We ran PBEsol on a Sb-for-Co substitution (Sb_Co) (12-fold site) in antiperovskite Co4N (1 of 28 replaced) and found that its N(E) within ~0.4 eV of EF is 1.177 states/eV per atom, its electron spin polarization in an energy window around EF is -63.54 %, its total spin moment per cell is 39.12 Bohr magnetons and its maximum atom-resolved spin moment is 1.928 Bohr magnetons.
When trigonal C5Nb2Si3 in P3m1, #156 is calculated with HSEsol, the N(E) within ~0.4 eV of EF is 0.270 states/eV per atom.
When a neutral Pd antisite on the Sn site (Pd_Sn) in tetragonal GePd5Sn in P4/mmm, #123 (supercell size: 28 atoms) is calculated with HSE06, the N(E) within ~0.4 eV of EF is 0.268 states/eV per atom.
When Gd substituting for La in La3Pt2CuIn3 in P31m (1 in 9) is calculated with r2SCAN, the N(E) within ~0.4 eV of EF is 0.513 states/eV per atom, the electron spin polarization in an energy window around EF is -0.81 %, the total spin moment per cell is 7.177 Bohr magnetons and the maximum atom-resolved spin moment is 7.130 Bohr magnetons.